According to HSE06 hybrid DFT, a (11-20) film of PdSe2 (about 8 Å thick) has a calculated E$_{gap}$ of 0.00 eV.
According to PET-OMAD-S (machine-learned potential), Sc2TiNbGe2 [P-4m2] has an enthalpy of formation of -0.75 eV per atom.
According to vdW-DF2, double perovskite ReFeCa$_2$O$_6$ (010) (5.5 Å film) has an ionization energy of 4.89 eV.
At the HSEsol level, a (100)-oriented slab of Ga$_2$AuPdCa (about 8 Å thick (on the ordered crystal's own axes), with Ag for the outermost Au) shows a workfunction of 3.88 eV.